Calculated properties

CCSD(T)//ωB97X-D3(BJ) gives gaseous IrO4 (name: iridium tetroxide) (remark: not checked against measurements) an EA_ad of 3.20 eV.